Relaxed structures from a DFT study of the reaction Ga-O + HBr → Ga-Br + H-O of one molecule with one Ga-O bond in amorphous InGaZnO4

They can include metastable forms, forms that only their symmetry keeps from distorting, and reference structures, such as a clean host or a free molecule. Many lattices were held, and may come from another functional. Learned potentials proposed many of the starting structures, and made any amorphous part.

A cell of the film after the gas was taken out (15 Ga, 15 In, 60 O and 15 Zn atoms), relaxed in r2SCAN+rVV10:
105
Lattice="10.7623 0.0658 0.0979 0.0632 10.8061 0.1781 0.0955 0.1814 10.9394" pbc="T T T"
In 1.679 4.616 0.153
O 2.691 2.644 0.311
In 6.477 4.841 0.704
O 8.879 0.516 0.772
O 2.801 10.266 0.766
O 6.248 2.827 0.856
O 10.746 8.831 0.892
O 5.916 0.223 0.979
O 0.27 6.106 0.986
In 3.778 6.862 1.181
Ga 2.626 1.118 1.273
Ga 9.471 5.132 1.385
O 10.554 3.571 1.466
O 0.785 0.997 1.833
O 2.976 4.928 1.827
Zn 7.433 7.625 1.879
O 5.838 6.391 2.022
In 1.32 9.663 2.164
O 2.372 7.848 2.397
O 7.962 4.147 2.465
Ga 6.79 2.673 2.6
Zn 3.625 3.275 2.711
O 8.899 6.493 2.654
Zn 10.733 7.351 2.75
O 3.627 1.323 2.79
In 9.028 10.736 2.897
Zn 5.975 10.526 2.967
O 7.568 9.167 3.16
In 0.242 2.503 3.267
O 7.284 1.153 3.5
O 5.363 3.497 3.5
Zn 2.092 5.24 3.615
O 10.274 9.159 3.693
Zn 5.533 5.587 3.764
Ga 8.491 5.227 4.03
O 2.023 3.312 4.064
O 4.693 9.782 4.127
Ga 3.342 0.266 4.31
O 9.971 0.975 4.332
O 9.987 4.183 4.332
O 3.772 6.067 4.281
O 0.922 6.587 4.282
Zn 2.661 7.902 4.31
O 1.848 10.085 4.275
Ga 8.147 8.491 4.808
O 6.93 4.915 5.026
Ga 0.147 10.045 5.247
O 8.906 6.821 5.329
O 6.457 7.738 5.285
Zn 8.121 1.11 5.407
Zn 5.6 3.186 5.393
Ga 5.116 8.927 5.728
O 3.755 1.202 5.81
Zn 2.627 2.756 5.937
O 8.704 9.898 5.935
Ga 10.744 6.725 5.958
O 3.452 8.221 6.021
Zn 10.166 3.736 6.141
Zn 3.726 5.757 6.137
O 0.326 8.361 6.39
O 6.636 1.995 6.46
O 4.185 3.867 6.532
In 7.053 6.239 6.658
O 6.067 10.114 6.725
O 9.052 2.325 6.783
O 0.621 10.741 6.932
O 1.033 3.027 7.019
O 2.023 6.045 7.12
O 10.282 5.405 7.177
In 5.106 0.884 7.576
O 5.06 6.243 7.572
In 7.734 9.658 7.915
In 10.427 1.416 8.027
Ga 7.608 2.898 7.954
Ga 1.191 4.637 8.021
In 2.767 7.774 7.973
O 7.638 4.766 8.052
Ga 0.142 9.175 8.064
O 7.538 7.576 8.303
In 4.808 4.37 8.593
O 4.356 8.925 8.564
O 3.515 0.904 8.863
O 5.908 2.638 8.879
O 9.505 10.268 8.914
O 2.755 4.029 9.01
In 9.209 5.896 9.035
O 10.379 7.603 9.225
O 1.627 9.066 9.204
In 5.65 7.471 9.308
O 6.588 10.732 9.387
Ga 2.503 2.237 9.485
O 8.645 2.284 9.46
O 0.796 1.55 9.637
O 0.194 4.562 9.606
Zn 3.331 9.949 9.916
O 5.165 5.656 10.282
O 2.496 6.783 10.371
Zn 6.86 1.653 10.478
Ga 0.828 7.685 10.559
Zn 9.333 9.803 10.847
O 8.416 5.564 10.914
In 10.103 2.304 11.022
Ga 6.263 9.806 11.009
O 4.967 8.491 11.071
O 7.75 8.705 11.138

A cell of the film after the reaction (1 Br, 15 Ga, 1 H, 15 In, 60 O and 15 Zn atoms), relaxed in r2SCAN+rVV10:
107
Lattice="10.7623 0.0658 0.0979 0.0632 10.8061 0.1781 0.0955 0.1814 10.9394" pbc="T T T"
In 9.963 1.865 0.312
O 3.378 2.468 0.41
O 7.614 8.439 0.376
O 2.843 10.68 0.375
In 6.358 4.605 0.576
O 8.519 0.365 0.745
O 6.283 2.534 0.821
O 0.085 8.853 1.042
Ga 4.075 0.873 1.09
O 0.165 6.134 1.158
Ga 9.311 5.079 1.429
H 0.977 5.614 1.392
O 5.649 10.688 1.497
O 10.092 3.431 1.708
O 2.638 4.868 1.72
In 3.724 6.951 1.675
O 5.742 6.239 1.861
O 0.104 0.847 1.974
Zn 7.278 7.499 2.005
In 1.612 10.185 2.022
Zn 3.196 3.093 2.442
O 7.65 4.174 2.5
O 2.75 8.544 2.478
Ga 6.709 2.563 2.622
O 3.184 1.012 2.72
O 8.805 6.455 2.681
Zn 10.472 7.658 2.751
In 9.03 10.72 2.925
O 7.518 9.065 3.246
O 5.073 3.234 3.3
Zn 6.017 10.281 3.391
O 7.222 1.067 3.549
In 10.755 2.577 3.511
Zn 5.418 5.244 3.58
Zn 1.938 5.206 3.839
O 3.735 6.109 3.836
O 1.862 3.23 3.96
O 0.837 6.837 4.029
Ga 8.372 5.228 4.06
O 9.965 9.143 4.051
Zn 2.382 8.142 4.302
Ga 3.21 0.236 4.412
O 1.648 10.146 4.441
O 9.794 1.009 4.536
O 9.838 4.227 4.527
O 4.631 9.822 4.545
O 6.766 4.969 4.934
Ga 8.239 8.528 4.942
Zn 5.219 2.854 5.195
O 8.921 6.775 5.408
Zn 7.995 1.089 5.533
Ga 10.728 10.25 5.489
O 6.518 7.929 5.565
O 3.739 1.372 5.737
Zn 2.424 2.804 5.845
Zn 3.771 5.892 5.833
Ga 10.837 6.617 5.866
O 3.437 7.896 5.872
O 1.749 5.479 5.961
O 4.017 3.966 6.249
Ga 5.043 8.908 6.16
O 8.747 9.873 6.207
O 6.542 2.165 6.385
Zn 9.928 3.861 6.387
In 7.047 6.212 6.604
O 0.525 8.121 6.71
O 6.147 10.279 6.837
O 8.992 2.256 6.899
O 0.884 2.975 6.999
O 0.562 10.667 7.091
O 10.335 5.526 7.394
O 5.116 6.095 7.435
In 5.109 1.009 7.588
Ga 1.424 4.671 7.668
In 2.472 7.777 7.699
Ga 7.61 2.934 7.991
O 7.72 4.786 7.992
O 4.346 8.742 8.138
In 7.682 9.641 8.09
In 10.457 1.459 8.16
In 4.702 4.201 8.246
Ga 10.833 9.242 8.334
O 7.411 7.553 8.439
O 2.511 5.906 8.522
O 3.468 0.672 8.684
O 5.946 2.637 8.869
O 2.839 3.471 8.945
In 9.02 6.156 9.05
O 9.449 10.275 9.079
In 5.386 7.263 9.222
O 1.648 8.987 9.278
O 8.721 2.327 9.514
O 10.25 7.746 9.605
O 6.547 10.732 9.604
O 0.777 1.365 9.832
Ga 2.59 1.783 9.845
Zn 3.464 9.72 9.772
Br 0.221 4.359 9.915
O 4.982 5.353 10.145
Zn 7.156 1.511 10.44
In 2.83 4.939 10.555
Ga 0.93 7.788 10.729
O 8.279 5.554 10.928
O 2.597 7.05 10.902
O 4.848 8.49 10.864
Zn 9.328 9.62 10.965
Ga 6.242 9.675 11.105

A cell of the film after the gas was taken out (15 Ga, 15 In, 60 O and 15 Zn atoms), relaxed in r2SCAN+rVV10:
105
Lattice="10.7623 0.0658 0.0979 0.0632 10.8061 0.1781 0.0955 0.1814 10.9394" pbc="T T T"
In 9.899 1.866 0.348
O 7.641 8.414 0.372
O 2.765 10.656 0.409
O 3.427 2.401 0.464
In 6.345 4.534 0.599
O 8.499 0.332 0.762
O 6.219 2.473 0.918
Ga 4.066 0.79 1.126
Ga 9.559 5.072 1.108
O 0.072 8.705 1.082
O 5.633 10.602 1.547
O 10.382 3.494 1.571
In 3.831 6.968 1.626
O 2.804 4.897 1.791
O 5.853 6.211 1.898
O 0.088 0.811 1.983
Zn 7.422 7.421 1.987
In 1.606 10.111 2.089
Zn 3.262 3.067 2.438
O 7.778 4.011 2.475
O 9.089 6.325 2.478
O 2.946 8.595 2.518
Ga 6.684 2.522 2.717
O 3.217 0.997 2.764
Zn 10.51 7.709 2.825
In 9.011 10.72 2.955
O 7.561 8.962 3.264
O 5.086 3.244 3.421
Zn 6.029 10.159 3.412
In 10.77 2.593 3.504
O 7.196 0.992 3.609
Zn 5.448 5.258 3.612
Zn 1.999 5.21 3.745
Ga 8.485 5.133 3.901
O 3.789 6.115 3.931
O 1.888 3.231 3.958
O 0.921 6.844 3.986
O 9.984 9.169 4.07
Zn 2.554 8.073 4.294
Ga 3.222 0.219 4.442
O 1.671 10.113 4.435
O 9.791 1.03 4.541
O 9.882 4.191 4.611
O 4.67 9.835 4.637
O 6.894 5.062 4.836
Ga 8.293 8.519 4.996
Zn 5.051 2.871 5.316
O 9.029 6.773 5.38
Ga 10.759 10.284 5.487
Zn 7.953 1.099 5.574
O 6.578 7.966 5.659
O 3.65 1.363 5.797
Ga 0.143 6.583 5.769
Zn 2.289 2.765 5.865
Zn 3.795 5.84 5.906
O 3.51 7.872 5.927
O 1.747 5.519 5.983
Ga 5.085 8.931 6.245
O 8.783 9.87 6.25
O 6.463 2.222 6.428
O 3.848 3.912 6.49
Zn 9.74 4.004 6.533
In 7.08 6.189 6.584
O 0.549 8.191 6.675
O 8.906 2.233 6.938
O 6.166 10.334 6.914
O 0.786 3.055 7.048
O 0.598 10.761 7.074
O 5.178 5.997 7.482
O 10.485 5.61 7.615
In 5.09 1.056 7.661
Ga 1.452 4.706 7.697
In 2.466 7.813 7.694
O 8.034 4.756 7.758
Ga 7.531 2.983 8.008
In 7.704 9.646 8.134
In 10.417 1.529 8.16
O 4.357 8.759 8.187
Ga 10.819 9.358 8.284
In 4.444 4.261 8.51
O 7.421 7.535 8.452
O 2.522 5.961 8.586
O 3.449 0.777 8.779
O 5.892 2.764 8.938
In 9.102 6.216 9.102
O 9.448 10.45 9.065
O 2.461 3.613 9.22
In 5.403 7.236 9.237
O 1.623 9.009 9.248
O 10.088 8.016 9.531
O 8.684 2.479 9.594
O 6.549 10.767 9.652
Zn 3.441 9.732 9.802
O 0.701 1.512 9.852
Ga 2.518 1.811 9.983
O 4.931 5.413 10.264
Zn 7.132 1.556 10.472
Ga 0.841 7.755 10.614
In 2.317 5.119 10.736
O 8.266 5.393 10.821
O 0.223 5.847 10.79
O 4.875 8.482 10.874
Zn 9.335 9.619 10.92
O 2.545 7.195 11.005
Ga 6.272 9.658 11.127
